First-principles data

Formula & Case & Method & Remark & Result \\
\hline
(0001)-oriented wurtzite Al$_{0.75}$Sc$_{0.25}$N between shorted (111)-oriented nickel electrodes & t$_{FE}$ = 8 cation layers, ordered alloy (minority-cation zigzag chains), Ni (fcc) strained to the FE, abrupt interfaces, single domain & r2SCAN+rVV10 & not checked against measurements & zero-field out-of-plane polarisation of the structure at the film centre, referenced to the layered hexagonal structure 118.4 μC cm⁻²; electric displacement field at the center of the film 119.1 μC cm⁻²; out-of-plane strain at the film center relative to bulk with the same in-plane lattice parameters 0.2 %; average out-of-plane polar displacement of cations relative to anions in the bulk 0.55 Å \\
slab of Pca2_1 HfO$_{2}$(111) in contact on both sides with the V face of short-circuited VN(111) electrodes & 6 cation layers, rock-salt VN strained to match the film, abrupt interfaces, single domain, polarization referenced to cubic fluorite & r2SCAN+rVV10 & not checked against measurements; the electrode is strained by up to 7.3%; an electrode reconstructed & out-of-plane zero-field polarization of the structure at the film center, relative to cubic fluorite 33.3 μC cm⁻²; electric displacement field at the center of the film 33.8 μC cm⁻²; out-of-plane strain at the film center relative to bulk with the same in-plane lattice parameters 0.0 % \\
(0001)-oriented wurtzite Al$_{0.67}$Sc$_{0.33}$N between shorted (111)-oriented aluminum electrodes & t$_{FE}$ = 10 cation layers, ordered alloy (minority-cation zigzag chains), Al (fcc) strained to the FE, abrupt interfaces, single domain & r2SCAN+rVV10 & not checked against measurements; an electrode reconstructed & zero-field out-of-plane polarisation of the structure at the film centre, referenced to the layered hexagonal structure 107.5 μC cm⁻²; electric displacement field at the center of the film 107.8 μC cm⁻²; out-of-plane strain at the film center relative to bulk with the same in-plane lattice parameters 0.2 % \\
short-circuited TiN(111)/Al$_{0.67}$Sc$_{0.33}$N(0001)/TiN(111) capacitor with a wurtzite film and Ti-terminated electrodes & 8 cation planes thick, ordered alloy with zigzag chains of the rarer cation, rock-salt TiN strained to fit the film, abrupt single-domain model, with 1 N added for each outermost cation at its top interface, polarized toward the top interface & r2SCAN+rVV10 & not checked against measurements; the electrode is strained by up to 5.6% & zero-field out-of-plane polarisation of the structure at the film centre, referenced to the layered hexagonal structure 113.3 μC cm⁻²; electric displacement field at the center of the film 117.3 μC cm⁻²; out-of-plane strain at the film center relative to bulk with the same in-plane lattice parameters 0.8 % \\
a shorted capacitor of tetragonal (P4mm) PbTiO3 (001) between Ir-ended IrAl(001) electrodes & 16 cation planes thick, ending in TiO2 below and PbO above, CsCl-type IrAl strained to fit the film, abrupt single-domain model, polarized away from the top interface & r2SCAN+rVV10 & not checked against measurements; the electrode is strained by up to 8.3%; carriers spilled into the film in r2SCAN+rVV10, so barriers and fields reflect a pinned band edge, not the interface & OOP polarization at E = 0 for the atomic configuration at the center of the film 79.3 μC cm⁻²; electric displacement field at the center of the film 77.6 μC cm⁻² \\
(0001)-oriented wurtzite AlN between shorted (111)-oriented aluminum electrodes & t$_{FE}$ = 8 cation layers, Al (FCC) strained to match the FE, single domain, abrupt metal/FE interfaces & r2SCAN+rVV10 & not checked against measurements; an electrode reconstructed & zero-field out-of-plane polarisation of the structure at the film centre, referenced to the layered hexagonal structure 135.6 μC cm⁻²; electric displacement field at the center of the film 135.8 μC cm⁻²; out-of-plane strain at the film center relative to bulk with the same in-plane lattice parameters 0.0 % \\
polar tetragonal (P4mm) PbZr$_{0.5}$Ti$_{0.5}$O$_{3}$(001) slab between the (001) faces of two short-circuited silver electrodes & 17 cation planes thick, ending in (Zr,Ti)O2, ordered alloy, fcc Ag strained to fit the film, abrupt single-domain model & r2SCAN+rVV10 & not checked against measurements; a band edge is near the Fermi level in r2SCAN+rVV10, so carriers may spill into the film & OOP polarization at E = 0 for the atomic configuration at the center of the film 73.0 μC cm⁻² \\
ferroelectric o-phase (Pca21) Hf$_{0.5}$Zr$_{0.5}$O$_{2}$ (001) layer between two grounded Ti-terminated TiN (111) contacts & 8 cation planes thick, ordered alloy, rock-salt TiN strained to fit the film, abrupt single-domain model, polarization counted from cubic fluorite, with 1 O added for each outermost cation at its top interface, polarized toward the top interface & r2SCAN+rVV10 & not checked against measurements; a band edge is near the Fermi level in r2SCAN+rVV10, so carriers may spill into the film & out-of-plane zero-field polarization of the structure at the film center, relative to cubic fluorite 48.8 μC cm⁻²; electric displacement field at the center of the film 47.2 μC cm⁻² \\
(0001)-oriented wurtzite AlN between shorted (111)-oriented palladium electrodes & t$_{FE}$ = 8 cation layers, Pd (FCC) strained to match the FE, single domain, abrupt metal/FE interfaces & r2SCAN+rVV10 & not checked against measurements & zero-field out-of-plane polarisation of the structure at the film centre, referenced to the layered hexagonal structure 134.2 μC cm⁻²; electric displacement field at the center of the film 133.3 μC cm⁻²; out-of-plane strain at the film center relative to bulk with the same in-plane lattice parameters -0.1 %; average out-of-plane polar displacement of cations relative to anions in the bulk 0.59 Å \\
a shorted capacitor of polar (Pca21) HfO2 (001) between Ag(111) electrodes & 8 cation planes thick, fcc Ag strained to fit the film, abrupt single-domain model, polarization counted from cubic fluorite & r2SCAN+rVV10 & not checked against measurements & out-of-plane zero-field polarization of the structure at the film center, relative to cubic fluorite 54.2 μC cm⁻²; electric displacement field at the center of the film 53.3 μC cm⁻²; out-of-plane strain at the film center relative to bulk with the same in-plane lattice parameters -0.1 %; average out-of-plane polar displacement of cations relative to anions in the bulk 0.29 Å \\
short-circuited Mo(110)/Pca2_1-HfO$_{2}$(001)/Mo(110) heterostructure & 6-cation-layer film, bcc-Mo strained to the film lattice, abrupt monodomain model, polarization referenced to the cubic fluorite phase & r2SCAN+rVV10 & not checked against measurements; the film is so thin that its interfaces distort its middle & out-of-plane zero-field polarization of the structure at the film center, relative to cubic fluorite 58.0 μC cm⁻²; electric displacement field at the center of the film 58.7 μC cm⁻²; out-of-plane strain at the film center relative to bulk with the same in-plane lattice parameters -0.5 % \\
short-circuited W(110)/Pca2_1-Hf$_{0.5}$Zr$_{0.5}$O$_{2}$(001)/W(110) heterostructure & monodomain ferroelectric 4 cation layers thick, bcc W strained to be commensurate with it, ordered cation sublattice, sharp interfaces, zero of polarization at cubic fluorite & r2SCAN+rVV10 & not checked against measurements; rough, as the film has no bulk-like middle & out-of-plane zero-field polarization of the structure at the film center, relative to cubic fluorite 61.8 μC cm⁻²; out-of-plane strain at the film center relative to bulk with the same in-plane lattice parameters -1.1 % \\
metal-ferroelectric-metal stack of (001)-oriented Pca2_1 Hf$_{0.5}$Zr$_{0.5}$O$_{2}$ and Ir(001) electrodes at zero bias & 8 cation layers thick, ordered alloy, fcc Ir strained to match the film, abrupt interfaces, single domain, polarization relative to cubic fluorite & r2SCAN+rVV10 & not checked against measurements; the electrode is strained by up to 7.4%; an electrode reconstructed & out-of-plane zero-field polarization of the structure at the film center, relative to cubic fluorite 61.9 μC cm⁻²; electric displacement field at the center of the film 63.2 μC cm⁻²; out-of-plane strain at the film center relative to bulk with the same in-plane lattice parameters -0.4 % \\
a shorted capacitor of wurtzite AlN (0001) between VO2-ended SrVO3(001) electrodes & 8 cation planes thick, cubic perovskite SrVO3 strained to fit the film, abrupt single-domain model & r2SCAN+rVV10 & not checked against measurements; an electrode reconstructed & zero-field out-of-plane polarisation of the structure at the film centre, referenced to the layered hexagonal structure 130.4 μC cm⁻²; out-of-plane strain at the film center relative to bulk with the same in-plane lattice parameters -0.4 % \\
metal-ferroelectric-metal stack of (111)-oriented Pca2_1 ZrO$_{2}$ and Ir(111) electrodes at zero bias & 6 cation monolayers, single-domain state, abrupt contacts to face-centred cubic Ir strained onto the film, P defined relative to centrosymmetric cubic fluorite & r2SCAN+rVV10 & not checked against measurements & out-of-plane zero-field polarization of the structure at the film center, relative to cubic fluorite 34.6 μC cm⁻²; electric displacement field at the center of the film 35.3 μC cm⁻²; out-of-plane strain at the film center relative to bulk with the same in-plane lattice parameters 0.0 %; average out-of-plane polar displacement of cations relative to anions in the bulk 0.17 Å \\
short-circuited NiSi$_{2}$(111)/ZnO(0001)/NiSi$_{2}$(111) capacitor with a wurtzite film and Si-terminated electrodes & t = 8 cation planes, NiSi$_{2}$ (C1, fluorite) strained to film, abrupt, single-domain & r2SCAN+rVV10 & not checked against measurements; carriers spilled into the film in r2SCAN+rVV10, so barriers and fields reflect a pinned band edge, not the interface & zero-field out-of-plane polarisation of the structure at the film centre, referenced to the layered hexagonal structure 87.2 μC cm⁻²; electric displacement field at the center of the film 88.9 μC cm⁻² \\